| formula | case | functional | remark | E_seg, L5 → adatom position (negative if favorable) [eV] | surface segregation energy from the fifth atomic layer to an adatom-bearing site (negative if favourable) [eV] | E_seg from atomic layer 5 to a 3-fold surface-layer site (negative if favourable) [eV] | energy of segregation to atomic layer 3 from atomic layer 5 (negative values favor segregation) [eV] |
|---|---|---|---|---|---|---|---|
| clean (2×2)-reconstructed GaAs(111)B surface | neutral N atom on As's site, 1.66 nm² slab cell | RPBE//r2SCAN+rVV10 | r2SCAN+rVV10 missed its lab check | 0.77 | 0.03 | -0.29 | -0.42 |
| clean GaAs(111)B-2×2 | neutral Bi atom on As's site, 1.66 nm² cell | HSE06-D3(BJ)//r2SCAN+rVV10 | r2SCAN+rVV10 missed its lab check | -1.10 | -0.25 | -0.62 | -0.06 |